Computed values

r²SCAN gives interstitial O in amorphous In-Zn oxide (In:Zn = 1:2) (remark: a learned potential made the glass; not checked against measurements, and a related check on crystals missed) a standard deviation over sites of the transition level above valence band (0/-2) of 0.17 eV.